Computed values

Compound & Space group & System & Method & Remark & Result \\
\hline
gas-phase abstraction by CH$_3$ from Al(N(CH$_3$)$_2$)3, giving Al(CH$_3$NCH$_2$)(N(CH$_3$)$_2$)2 + CH$_4$ & - & - & PBE0-D3(BJ)//ωB97X-D3(BJ) & - & H(products) − H(reactants) at 298 K -62.1 kJ mol⁻¹ \\
iridium monosilicide (IrSi) & Pnma & substitutional molybdenum impurity at the iridium site ($\mathrm{Mo_{Ir}}$) & optB86b-vdW on r2SCAN geometries & not checked against measurements & defect formation energy of dissolved Mo, chemical potentials fixed by bulk Mo and bulk Ir 1.31 eV \\
zinc-blende Si$_{0.5}$Ge$_{0.5}$ & - & substitutional rhenium impurity at the silicon site ($\mathrm{Re_{Si}}$), chemically ordered alloy, most stable configuration at every charge state & DD-r2SCAN & not checked against measurements & E(-1/0) - E$_{VBM}$ 0.41 eV; pressure coefficient of ε(0/-1) − E$_V$ -4 meV/GPa; pressure coefficient of the (0/-1) transition level relative to the conduction band, as depth below the CBM -13 meV/GPa \\
indium zinc oxide (amorphous, 5 In per 1 Zn) & - & Zn atom (bonded to 4 O; to 5 O without the defect; 3.13 Å from the defect) at an O vacancy (charge 0; the missing O was bonded to 4 In; nearest metals In at 1.9 Å, In at 2.3 Å, In at 2.5 Å, In at 2.7 Å and Zn at 3.1 Å) & HSE06 on r2SCAN geometries & such values missed their lab check; a learned potential made the glass; it may ionize in a larger cell & QCC C_Q for Zn-67 45.2 MHz \\
otherwise passivated Si(001)-(2×1):Cl surface & - & reaction B(CH3)3(g) → B(CH3)2* + CH3* (dissociative adsorption) at the two atoms of one dimer (bare Si and bare Si), simulation cell of area 2.36 nm² & r2SCAN+rVV10 & so low a frequency is only rough & lower bound on the imaginary barrier frequency ω‡ 48 cm⁻¹ \\
baddeleyite-type hafnium oxide & - & tantalum–hydrogen complex ($\mathrm{Ta_{Hf}}$–$\mathrm{H_{i}}$), most favourable atomic arrangement for each defect charge & DD-r2SCAN & not checked against measurements & lowest principal elastic dipole moment at charge 0 (positive sign: defect expands the lattice) -4.8 eV; intermediate eigenvalue of the elastic dipole tensor in charge state 0 (positive for lattice expansion) -1.7 eV; largest eigenvalue of the defect force-dipole tensor at charge 0 (positive when the defect expands the lattice) 0.1 eV \\
bixbyite-phase In$_2$O$_3$(111) after hydroxylation, with 3.4 OH/nm² in bridging positions & - & O atom (bonded to H and C, and to In of the surface; donating an H bond to O) of intact adsorbed HCOOH, coverage = 0.56/nm2 & r2SCAN ΔSCF on r2SCAN+rVV10 geometries & at best metastable, as a reacted form is lower & O 1s binding energy (referenced to the vacuum level of the adsorbate-free surface, calibrated to one measured line) 536.47 eV; ΔBE(O 1s) vs. the substrate peak 2.60 eV; O 1s CLS in the initial-state approximation, relative to the substrate peak 1.14 eV; final-state contribution to the O 1s core-level shift relative to the substrate peak 1.46 eV \\
monoclinic zirconia & - & substitutional yttrium impurity at the zirconium site ($\mathrm{Y_{Zr}}$), charge 0, spin 1/2, about C1 symmetry, nucleus: O with 2 Zr at 2.00 to 2.12 Å and 1 Y at 2.17 Å, 2.89 Å from the atom with the most spin & DD-PBE0 on HSE06 geometries & a lower, rearranged state exists & a$_{iso}$(¹⁷O) -5.60 MHz; anisotropic part b of the ¹⁷O hyperfine interaction (A∥ = a$_{iso}$ + 2b) -5.87 MHz; ¹⁷O quadrupole coupling constant -0.96 MHz; local spin population from Voronoi analysis 0.033 electrons \\
SiH$_3$CH$_3$* → SiH$_2$CH$_3$* + H* on Si-terminated RhSi(011) (MnP type, b < a < c) with 8.8 Cl nm⁻² preadsorbed & - & A = 1.58 nm² & harmonic transition-state theory on optB88-vdW//rev-vdW-DF2 & the same calculation in rev-vdW-DF2 missed its lab check on clean surfaces' barriers; may be too fast, as any rise to the separated fragments isn't counted & log10 of the reverse rate constant in s⁻¹ at 300 °C, per site at unit coverages 5.2 \\
silanol-terminated SiO$_2$ (α-cristobalite, (101) face) with 4.9 single ≡Si–OH sites per nm² & - & O atom (in C8H24N4O3Ta; bonded to 2 O) of the adsorbed product of the step O-Ta(NMe2)4* + O3 → O-Ta(NMe2)3(NMeCH2-OOOH)* (earlier: Ta(NMe2)5 binds at O-H and loses NMe2 as HNMe2), coverage = 0.61/nm2 & HSE06 ΔSCF on r2SCAN+rVV10 geometries & not checked against measurements; the product may have lower forms; less sure, as electrons probably drifted into a level that the hole pulls down & ΔBE(O 1s) relative to the O atom bonded to 2 O atoms in O$_3$(g) -7.32 eV \\
third transition state along the aqueous HF$_2$⁻ etching pathway of silicon, modeled as Si-Si bond cleavage in the SiF$_3$-Si(OH)$_3$ cluster & - & 3 further explicit waters, etchant at 1 mol/L, associative path; at this point: Si-Si breaks & ωB97M-V/SMD//B3LYP-D4 & - & WBI of the Si–Si bond to the leaving group 0.07; IAO partial charge of the central Si 2.07 e; charge of the departing Si atom in the intrinsic atomic orbital basis 0.87 e \\
zirconium silicate (ZrSiO$_4$) & I4$_1$/amd & substitutional aluminum impurity at the silicon site ($\mathrm{Al_{Si}}$), spin state with total moment 1 μB for defect charge 0 and 0 μB for defect charge -1 & HSE06 & the same atoms are lower as another defect & generalized coordinate change ΔQ, charge states 0/-1 2.38 amu^½ Å; maximum atomic displacement between charge states 0 and -1 0.18 Å \\
initially clean MgO(100) in which O is replaced by 2 F, 11.4 per square nanometre & - & recoil ejection of Mg from the surface, T = 0 K, cell area A = 1.41 nm², outward recoil ⊥ surface, Mg bound to 5 substrate F atoms, height −0.45 Å relative to the topmost atom & r2SCAN molecular dynamics & not checked against measurements & est. post-escape outward K.E. of Mg (recoil energy 15.9 eV) 0.41 eV; est. post-escape outward K.E. of Mg (recoil energy 19.8 eV) 4.84 eV \\
amorphous In-Zn oxide (In:Zn = 1:1) & - & O atom (of a hydroxyl; neighbours Zn at 2.07 Å (which has 4 O), Zn at 2.07 Å (4 O), Zn at 2.07 Å (4 O); H at 0.987 Å; 0.99 Å from the defect) at interstitial H (charge +1; as a hydroxyl; nearest metals Zn at 2.3 Å, Zn at 2.3 Å, Zn at 2.6 Å, Zn at 2.9 Å and In at 3.0 Å) & r2SCAN ΔSCF & a learned potential made the glass; without the cell's charged background, about 0.2 eV higher per unit of positive charge & O 1s core-level binding energy shift relative to the O average in the defect-free film 1.52 eV \\
a bilayer of H-MoSTe (Te-Mo-S from the bottom) on H-MoSTe (S-Mo-Te from the bottom) in AbA BaB stacking & - & sites lettered from the bottom, anions in capitals & LDA & not checked against measurements & E$_v$ vs. top-surface vacuum level -6.109 eV; CB edge position vs. top vacuum level -5.203 eV \\
a-Al$_2$O$_3$ on a-InGaZn$_4$O$_7$ & - & Zn atom (bonded to 4 O at 1.98 to 2.22 Å; 2.5 Å from the defect's centre; 1.2 Å into the amorphous Al2O3 from the interface) at N on O's site with added H (charge +5; spin moment 1 μB; 1.1 Å into the amorphous InGaZn4O7 from the interface) in a stack & r2SCAN ΔSCF on HSE06 geometries & atoms' shifts narrowly missed their lab check; one small model of the interface; the mean of any spin-split line; includes a wider rearrangement of the stack; atoms move off their sites & Zn 2p BE shift vs. the same atom without the defect 2.08 eV \\
β-Si$_3$N$_4$(10-10) slab capped with 4.5 NH$_2$/nm² and 4.5 NH/nm² & - & etch step (*N)SiF3 + HF(g) + NH3(g) → *NH + NH3(g) + SiF4(g) (HF breaking the last Si-N back bond, with NH3 as the proton's relay; once the site has reacted with 2 HF; the site also has a dative bond to *NH2), in-plane cell area of 1.32 nm² & r2SCAN+rVV10 & this method missed its lab check on barriers & barrier height ΔE‡ above the adsorbed pre-reaction complex 0.97 eV; transition state energy E$_{TS}$ referenced to the free reactants -0.58 eV; energy barrier for the reverse reaction, starting from an intermediate 1.48 eV; overall E$_a$ (max. rise from any state to a later one, incl. desorption) 1.66 eV \\
niobium diboride (NbB$_2$) & P6/mmm & rhodium diffusing by the vacancy mechanism, Nb-site substitutional–vacancy pair, vacancy also on the Nb site & r²SCAN & not checked against measurements; the ideal crystal is unstable in this method; activation energies built on it missed their lab check & activation energy for migration within the (001) plane 4.55 eV; upper limit on the migration energy for diffusion in all three dimensions 7.76 eV; highest saddle-point energy for solute jumps, relative to the most stable solute–vacancy pair 1.44 eV \\
platinum dialuminide (PtAl$_2$) & Fm-3m & magnesium diffusing by the vacancy mechanism, at an Al lattice site with a paired Al vacancy, rich limits bounded by the pure elements or by spontaneously forming vacancies, no competing compounds included & r²SCAN & this method missed its lab check; diffusion in real samples may be far faster & activation energy of diffusion with equilibrium vacancies, Pt-rich 1.94 eV; activation energy of diffusion with equilibrium vacancies, Al-rich 3.39 eV \\
manganese incorporated on the nickel sublattice at the Σ5 (210) symmetric tilt grain boundary about [001] in CsCl-type NiAl & - & solute coverage 2.73 atoms/nm² & PBEsol + Landauer transport & the same calculation in r2SCAN missed its lab check on pure metals' clean boundaries; what a magnetic solute adds depends strongly on the functional; may not be converged & spin-resolved specific resistance (spin up) 1.51 fΩ m²; specific resistance of the spin-down channel 2.99 fΩ m² \\
H-covered diamond(110) & - & reaction NH2(g) + H* → NH3(g) (abstraction by a radical) at a surface C atom, 1.07 nm² cell & transition-state theory on HSE06-D3(BJ)//r2SCAN+rVV10 with a ωB97M-V cluster correction & r2SCAN+rVV10 missed its lab check on barriers & log10 r (r in s⁻¹ per free site), from the gas phase at 1 Torr and 700 °C 2.6; log10 r (r in s⁻¹ per free site), from the gas phase at 1 Torr and 900 °C 2.9; log10 r (r in s⁻¹ per free site), from the gas phase at 1 Torr and 1100 °C 3.1 \\
Mo(110)-(2×1)-O (θ = 1/2, 3-fold hollow sites) & - & Cl atom (bonded to Hf, and to Mo of the surface) of intact adsorbed HfCp2Cl2, coverage = 0.89/nm2 & PBEsol ΔSCF on r2SCAN+rVV10 geometries & its lab check passed, but had no case like this & Cl 2p3/2 core-level binding energy relative to E$_F$ (calibrated against one experimental peak) 198.83 eV \\
ordered Ga$_{0.75}$Al$_{0.25}$P & P-43m & substitutional lanthanum impurity at the aluminum site ($\mathrm{La_{Al}}$), alloy with an ordered atomic arrangement & r²SCAN & - & Q$_{Bader}$(La), q = 0 1.67 e \\
BF$_2$-OSi(OH)$_3$ + H$_3$PO$_4$ + H$_3$O⁺ reaction in water (B-O cleavage, borosilicate glass cluster model) & - & microsolvated by 3 additional H2O, c(preassociated etchant) = 1 mol/L, associative path & r2SCAN-D4/SMD//B3LYP-D4 & this method missed its lab check & Gibbs free energy barrier at 25 °C (largest rise from the reactants or any preceding minimum) 51.2 kJ mol⁻¹; log10 of the Eyring rate constant per bond (s⁻¹) at 25 °C and 1 M preassociated etchant 3.8 \\